r2SCAN gives Si2STe3 [Cm] an electron effective mass m* of 0.54 m0. LDA predicts that AlSnTe3 [P-31m] (-2% biaxial strain in the (0001) plane) has a lowest ω<sub>opt</sub>(Γ) (< 0 if imaginary) of 28.64 cm⁻¹. HSE06 predicts that NaBaHgAs [F-43m] has a formation energy from the elements of -0.7 eV atom⁻¹. r2SCAN gives LaAuZn<sub>2</sub>Ga [I-4m2, tetragonal] a bulk modulus B of 85 GPa.